DFT results

We ran transition-state theory on r2SCAN+rVV10 on the reaction Si-C + HBr → Si-Br + H-C of one molecule with one Si-C bond in amorphous SiC:H dielectric whose H atomic fraction is 42% (represented by Si40C44H60) (at one 1.9 Å bond picked for a low transition state, with the attacked Si bonded to 4 C, and the leaving C to 4 Si at angles of 84°, 104° and 136° to the bond) (remark: not checked against measurements; the glass is a bond-switching model; the highest of 2 saddles; rough, as the saddle's unstable mode wasn't resolved; no tunnelling or back reaction) and found that its log10 of the rate per bond in s⁻¹ (in equilibrium with the gas at 1 bar, 400 °C) is 0.2 and its log10 of the rate per bond in s⁻¹ (in equilibrium with the gas at 1 bar, 900 °C) is 2.1. We ran transition-state theory on r2SCAN+rVV10 on the reaction Si-Si + HCl → Si-Cl + H-Si of one molecule with one Si-Si bond in hydrogenated amorphous silicon, with 10% H (modelled as H12Si108) (at one 2.33 Å bond picked for a low transition state, with the attacked Si bonded to 4 Si, and the leaving Si to 4 Si at angles of 89°, 111° and 134° to the bond) (remark: not checked against measurements; a learned potential made the glass; other bonds change too; some cells of the glass have a lower form; may be several orders of magnitude too high; no tunnelling or back reaction) and found that its log10 of the rate per bond in s⁻¹ (in equilibrium with the gas at 1 bar, 25 °C) is 2.9. We ran transition-state theory on r2SCAN+rVV10 on the reaction Na-O + H2 → Na-H + H-O of one molecule with one Na-O bond in amorphous Na2Si2O5 (at one 2.24 Å bond picked as typical, with the attacked Na bonded to 5 O, and the leaving O to 1 Si and 3 Na at angles of 86°, 116° and 120° to the bond) (remark: not checked against measurements; a learned potential made the glass; other bonds change too; the search is unsure in glasses with a metal; rough, as the saddle's unstable mode wasn't resolved; the attacked bond doesn't fully break; includes a lasting rearrangement of the glass; no tunnelling or back reaction) and found that its log10 of the rate per bond in s⁻¹ (in equilibrium with the gas at 1 bar, 400 °C) is -5.6 and its log10 of the rate per bond in s⁻¹ (in equilibrium with the gas at 1 bar, 900 °C) is -0.5. We ran transition-state theory on r2SCAN+rVV10 on the reaction Ge-Se + CH3OH → Ge-OCH3 + H-Se of one molecule with one Ge-Se bond in a-GeSe (at one 2.58 Å bond picked as typical, with the attacked Ge bonded to 2 Se and 1 Ge, and the leaving Se to 3 Ge at angles of 92° and 93° to the bond) (remark: not checked against measurements; a learned potential made the glass; other bonds change too; includes a lasting rearrangement of the glass; no tunnelling or back reaction) and found that its log10 of the rate per bond in s⁻¹ (in equilibrium with the gas at 1 bar, 400 °C) is -11.1 and its log10 of the rate per bond in s⁻¹ (in equilibrium with the gas at 1 bar, 900 °C) is -4.9. When the reaction Si-O + NH3 → Si-NH2 + H-O of one molecule with one Si-O bond in amorphous La2Si2O7 (at one 1.63 Å bond picked for a low transition state, with the attacked Si bonded to 4 O, and the leaving O to 1 Si and 2 La at angles of 100° and 130° to the bond) is calculated with transition-state theory on r2SCAN+rVV10 (remark: not checked against measurements; a learned potential made the glass; other bonds change too; may be several orders of magnitude too high; the search is unsure in glasses with a metal; the highest of 3 saddles; rough, as the saddle's unstable mode wasn't resolved; includes a lasting rearrangement of the glass; no tunnelling or back reaction), the log10 of the rate per bond in s⁻¹ (in equilibrium with the gas at 1 bar, 25 °C) is -2.7. We ran transition-state theory on r2SCAN+rVV10 on the reaction Si-O + NH3 → Si-NH2 + H-O of one molecule with one Si-O bond in Si30B8O72 glass (a borosilicate with cation ratio B:Si = 4:15) (at one 1.61 Å bond picked as typical, with the attacked Si bonded to 4 O, and the leaving O to 2 Si at an angle of 153° to the bond) (remark: not checked against measurements; the glass is a bond-switching model; other bonds change too; may be several orders of magnitude too high; no tunnelling or back reaction) and found that its log10 of the rate per bond in s⁻¹ (in equilibrium with the gas at 1 bar, 25 °C) is -23.2.